Computed values

crystal & system & functional & remark & result \\
\hline
the reaction SiH2Cl2* → SiHCl2* + H* on Si-terminated NiSi2(111) precovered with 15.6 Ni per nm² & 1.15 nm² cell & rev-vdW-DF2 & not checked against measurements; an adsorbed state may be short-lived; it may split as it lands & ΔE$_{rxn}$ (species adsorbed separately) 0.10 eV \\
bare, siloxane-bridged (0001) surface of α-quartz SiO$_2$ & reaction NH3 → NH2* + H* (dissociative adsorption), A$_{cell}$ = 1.44 nm² & RPBE//r2SCAN+rVV10 & not checked against measurements; another bond may react more easily; may be largely strain & reaction energy ΔE (separated reactants → product) 2.57 eV \\
TaSi$_2$(10$\bar{1}$2) surface reaction Si$_3$H$_8$* → SiH$_3$SiHSiH$_3$* + H* (Si-terminated slab, 11.8 at./nm² of preadsorbed Si) & slab cell with a surface area of 1.53 nm² & rev-vdW-DF2 & not checked against measurements & ΔE$_{rxn}$ (species adsorbed separately) -1.18 eV \\
the reaction H2O2* → 2 OH* on Rh(111) precovered with 6.0 Cl per nm² & 1.01 nm² cell & rev-vdW-DF2 & not checked against measurements; an adsorbed state may be short-lived & ΔE$_{rxn}$ (species adsorbed separately) -2.13 eV \\
Mo(110) with a terrace Cl density of 0.9 per nm² & etch step *MoOCl + *Cl → MoOCl2(g) (the Mo is an adatom, and takes Cl from the terrace), 1.12 nm² slab cell & rev-vdW-DF2//r2SCAN+rVV10 & not checked against measurements; the open-shell product is less sure & reaction energy including product desorption 5.70 eV; energy to desorb the gaseous product from its lowest-energy adsorbed form found 5.08 eV \\
SiF$_3$CH$_3$(a) → CH$_3$(a) + SiF$_3$(a) at the Si-terminated Mo$_5$Si$_3$(110) surface & - & rev-vdW-DF2 & not checked against measurements & ΔE$_{rxn}$ (species adsorbed separately) -0.42 eV \\
CaMgSi$_2$O$_6$ in non-crystalline form & reaction Mg-O + HF → Mg-F + H-O of one molecule with one Mg-O bond, at one 1.92 Å bond picked for a low transition state, with the attacked Mg bonded to 5 O, and the leaving O to 1 Si, 1 Mg and 1 Ca at angles of 119° and 131° to the bond & PBE0-D3(BJ) on r2SCAN+rVV10 geometries & the same calculation in r2SCAN+rVV10 missed its lab check on reaction energies; a learned potential made the glass; other bonds change too; the search is unsure in glasses with a metal; the molecule falls apart with no barrier; the attacked bond doesn't fully break & energy of the product minus that of the free molecule plus the empty glass -1.35 eV \\
SiCl$_3$N(CH$_3$)$_2$(ads) → N(CH$_3$)$_2$(ads) + SiCl$_3$(ads) on NiSi(010) (Ni–Si termination, axis order b < a < c) & - & r2SCAN+rVV10//rev-vdW-DF2 & not checked against measurements & ΔE$_{rxn}$ (species adsorbed separately) -1.22 eV \\
reaction of adsorbed MoF6 with adsorbed SiI3 to adsorbed MoF5 and adsorbed SiFI3 on Mo/Si-terminated tetragonal MoSi2(110) & - & optB88-vdW//rev-vdW-DF2 & this method puts whole depositions too far uphill & ΔE$_{rxn}$ (species adsorbed separately) -1.98 eV \\
otherwise clean GaP(001) 2×4 surface with mixed dimers & reaction AsH3(g) + Cl* → AsH2* + HCl(g) (exchange with a surface group; the molecule's H atom bonds to the surface group's Cl atom, and the rest of the molecule stays on the surface) at a surface Ga atom, one P neighbour carrying H, 2.36 nm² slab cell & r2SCAN+rVV10 & not checked against measurements & energy of the separated products relative to the separated reactants 0.56 eV; net energy change for adsorption plus surface reaction, starting from separated reactants and excluding product desorption 0.22 eV; desorption energy of the gas-phase product 0.34 eV \\
H$_2$O* → OH* + H* on acac-precovered Ru(0001) (2.5 acac/nm²) & 1.59 nm² cell, acac: acetylacetonate & rev-vdW-DF2 & not checked against measurements & ΔE$_{rxn}$ (species adsorbed separately) 0.02 eV \\
elementary step Co(CH$_2$CHCH$_2$)(CO)$_3$* + * → Co(CH$_2$CHCH)(CO)$_3$* + H* on Co(0001) & - & RPBE//rev-vdW-DF2 & this method puts whole depositions too far uphill; a ligand is bound by another atom than usual & ΔE$_{rxn}$ (species adsorbed separately) -0.18 eV \\
Nb$_2$O$_5$ in non-crystalline form & reaction Nb-O + H2S → Nb-SH + H-O of one molecule with one Nb-O bond, arithmetic mean across 3 typical bonds & r2SCAN on r2SCAN+rVV10 geometries & the same calculation in r2SCAN+rVV10 missed its lab check on reaction energies; a learned potential made the glass; the search is unsure in glasses with a metal; many such bonds gave no path; at some sites the attacked bond doesn't fully break & energy of the product minus that of the free molecule plus the empty glass 0.96 eV \\
the reaction Al(CH2CHCH2)(C2H5)* → Al(C2H5)* + CH2CHCH2* on Al-terminated Ni2Al3(10-11) & - & optB88-vdW//rev-vdW-DF2 & this method puts whole depositions too far uphill & ΔE$_{rxn}$ (species adsorbed separately) -0.58 eV \\
decomposition of chemisorbed or physisorbed Ti(CH$_3$)Cl to surface-bound Ti(CH$_3$) and Cl on Si/Ti-terminated Ti$_5$Si$_3$(0001) & - & optB88-vdW//rev-vdW-DF2 & this method puts whole depositions too far uphill; the program warned about an electronic state & ΔE$_{rxn}$ (species adsorbed separately) -0.39 eV \\
amorphous La2Hf2O7 & reaction La-O + HCl → La-Cl + H-O of one molecule with one La-O bond, at one 2.55 Å bond picked as typical, with the attacked La bonded to 8 O, and the leaving O to 1 Hf and 3 La at angles of 101°, 111° and 115° to the bond & r2SCAN on r2SCAN+rVV10 geometries & the same calculation in r2SCAN+rVV10 missed its lab check on reaction energies; a learned potential made the glass; other bonds change too; the search is unsure in glasses with a metal; the molecule falls apart with no barrier; the attacked bond doesn't fully break; includes a lasting rearrangement of the glass & energy of the product minus that of the free molecule plus the empty glass 0.10 eV \\